Task: estimate the PBEsol result for the (001) surface of LuIr2B2 [I4/mmm] (another cut).
Answer: specific surface energy 2.13 J/m2

Task: estimate the HSE06 result for monoclinic PbGe7O16 [P2].
Answer: net spin moment 0.00 μB/atom

Q: What does HSE06+D3 give for trigonal BaIn2SiTeS5 [P31]?
A: The cell volume per atom is 25.7 Å3/atom.

Q: What does r2SCAN give for Ta4Pt5Ge5 [I-4]?
A: The cell volume per atom is 19.3 Å3/atom.